DFT results

[r²SCAN+rVV10] a 5-atom Mn cluster on bare TiC(100), lowest flat-lying form: minimum Mn–Mn distance within the cluster = 2.44 Å, nearest-neighbour distance to surface C = 1.86 Å, overall charge state of the cluster from Bader charge analysis = 1.49 e, μ_spin(cluster), Hirshfeld = 15.3 μ_B, E_adh (vs. isolated cluster at its as-adsorbed geometry, positive if bound) = 10.04 eV
[r²SCAN+rVV10] Mn2/Mo(110), most stable of the structures adsorbed flat: minimum Mn–Mn distance within the cluster = 2.85 Å, nearest-neighbour distance to surface Mo = 2.59 Å, overall charge state of the cluster from Bader charge analysis = 0.38 e, μ_spin(cluster), Hirshfeld = 8.6 μ_B, E_adh (vs. isolated cluster at its as-adsorbed geometry, positive if bound) = 6.34 eV
[r²SCAN+rVV10] Mn4/Pt(111), most stable of the structures adsorbed flat: minimum Mn–Mn distance within the cluster = 2.91 Å, nearest-neighbour distance to surface Pt = 2.52 Å, overall charge state of the cluster from Bader charge analysis = 2.74 e, μ_spin(cluster), Hirshfeld = 0.1 μ_B, E_adh (vs. isolated cluster at its as-adsorbed geometry, positive if bound) = 13.50 eV
[r²SCAN+rVV10] adsorbed manganese cluster of 4 atoms on the clean W-terminated WC(0001) surface, most stable of the structures adsorbed flat: minimum Mn–Mn distance within the cluster = 2.72 Å, nearest-neighbour distance to surface W = 2.68 Å, overall charge state of the cluster from Bader charge analysis = 0.63 e, μ_spin(cluster), Hirshfeld = 16.8 μ_B, E_adh (vs. isolated cluster at its as-adsorbed geometry, positive if bound) = 10.07 eV